Calculated properties

Task: estimate the optB88-vdW result for La substituting for Nb in Nb3Se4 in P63/m (1 in 12).
Answer: density of states within about 0.4 eV of the Fermi level 0.412 states/eV per atom

Task: estimate the TM result for the Ge_Al defect (9-fold site) in LaIrAl6 in P4/mmm (1 of 24 replaced).
Answer: density of states within about 0.4 eV of the Fermi level 0.327 states/eV per atom

Task: estimate the HSE06 result for a neutral Zr vacancy (site 1 of 2) in Zr4Ti3N7 in P-1 (28-atom cell).
Answer: density of states within about 0.4 eV of the Fermi level 0.237 states/eV per atom

Q: What does HSE06 give for a neutral Zr-on-Pb antisite in Zr2PbO2 in I4/mmm (25-atom cell) (remark: doubtful: the average over energy may be far from the value at the Fermi level itself, and can even change the other way)?
A: The density of states within about 0.4 eV of the Fermi level is 0.356 states/eV per atom.

Q: What does HSE06 give for the Al_i^0 defect in Y2Cu3Zn4Al in P-4m2 (40 atoms per supercell)?
A: The density of states within about 0.4 eV of the Fermi level is 0.412 states/eV per atom.

Task: estimate the LDA result for the Cu_Ru^0 defect in Sc4RuCu2Zn in R-3m (32 atoms per supercell).
Answer: density of states within about 0.4 eV of the Fermi level 0.745 states/eV per atom

Q: What does HISS give for Ba4In2O in I4_1/amd?
A: The density of states within about 0.4 eV of the Fermi level is 0.151 states/eV per atom.

Q: What does r2SCAN give for a neutral Cu interstitial in BaOsBiO6 in P312 (27-atom cell)?
A: The density of states within about 0.4 eV of the Fermi level is 0.184 states/eV per atom, the spin polarisation near the Fermi level is 81.55 %, the net spin moment of the cell is 4 μB and the largest spin moment on one atom is 0.765 μB.

Q: What does r²SCAN+D3(BJ) give for TaW2ReSe8 in Pmm2 (remark: doubtful: the cells may be in different spin or electronic states, so their differences needn't come from the stated change)?
A: The density of states within about 0.4 eV of the Fermi level is 0.338 states/eV per atom, the shear modulus (Hill average) is 38.32 GPa and the Young's modulus (Hill average) is 92.57 GPa.

Q: What does HISS give for famatinite Cu3SbS4 in I-42m?
A: The density of states within about 0.4 eV of the Fermi level is 0.010 states/eV per atom.

Task: estimate the r2SCAN result for the Ag_Fe defect in B2 iron monosilicide (6.25% Ag-doped) (remark: doubtful).
Answer: density of states within about 0.4 eV of the Fermi level 0.399 states/eV per atom

Q: What does optB86b-vdW give for W substituting for Ca in CaMgY2 in P4mm (1 in 8)?
A: The density of states within about 0.4 eV of the Fermi level is 1.249 states/eV per atom.